Calculated properties

Ca5 Sr1 Te6 in C2/m by MACE-MPA-0 (machine-learned potential) → wavenumber of the lowest-lying optical phonon at the Brillouin zone centre (negative if imaginary) 64.69 cm^-1
Sn1 Sr2 in Fm-3m by PET-OMat-S (machine-learned potential) → longitudinal wave speed cL in a polycrystal 3.552 km s⁻¹, transverse elastic wave velocity in the polycrystal 2.162 km s⁻¹, Debye temperature ΘD from the average sound velocity 202.7 K
Ga1 Se3 Sn1 in P-31m, -0.75% biaxial strain in the (0001) plane by rVV10 (remark: without LO-TO splitting) → highest Γ-point phonon frequency 221 cm^-1
Se7 Y4 Zn1 in Cm by PBEsol → mean atomic volume 23.9 Å³ per atom